compound & space group & functional & remark & net magnetic moment [μB/atom] \\
\hline
rhombohedral Cr$_{2}$Nb$_{2}$C$_{3}$ & #166 & DFT (r2SCAN) & - & 0.00 \\
tetragonal Zr$_{3}$Mg$_{4}$ & #139 & DFT (r2SCAN) & the magnetic order is undecided & 0.08 \\
orthorhombic Ca$_{3}$B$_{2}$O$_{6}$ & #58 & DFT (r2SCAN) & - & 0.00 \\
hexagonal Sn$_{2}$GaFe$_{3}$ & #191 & DFT (r2SCAN) & - & 0.00 \\
monoclinic GeTe$_{2}$O$_{6}$ & #14 & DFT (r2SCAN) & - & 0.00 \\
TaNi4P2 & P42/mnm & r2SCAN+rVV10 & - & 0.00 \\
orthorhombic InAsSe$_{3}$ & #36 & r2SCAN+rVV10 & - & 0.00 \\
TlNbO4 & C2/c & DFT (r2SCAN) & - & 0.00 \\
orthorhombic ScGd$_{3}$O$_{6}$ & #36 & r2SCAN+rVV10 & the magnetic order is undecided & 0.00 \\
orthorhombic CaF$_{2}$ & - & DFT (r2SCAN) & - & 0.00 \\
orthorhombic MoSr$_{3}$O$_{6}$ & #36 & DFT (r2SCAN) & - & 0.00 \\
Sr4RhO6 & R-3c & DFT (r2SCAN) & the magnetic order is undecided & 0.09 \\
tetragonal OsLiGe$_{4}$ & #140 & DFT (r2SCAN) & - & 0.00 \\
monoclinic Mg$_{2}$SrBa$_{3}$Si$_{4}$O$_{14}$ & #8 & DFT (r2SCAN) & - & 0.00 \\
orthorhombic CaGe$_{2}$O$_{5}$ & - & hybrid DFT (HSE06) & - & 0.00 \\
tetragonal PaSb$_{2}$ & #129 & r2SCAN+rVV10 & the magnetic order is undecided & 0.00 \\